Simulation summary

When C14 VBe2 in P63/mmc is calculated with r²SCAN, the calculated density is 3.94 g/cm³, the formation energy with respect to competing phases is -49 meV/atom, the crystal binding energy relative to isolated atoms is 4.33 eV/atom and the DOS at E_F is 0.53 per eV per atom. Experiment gives VBe2 (P63/mmc) a density of 3.8 g/cm³ (specific gravity).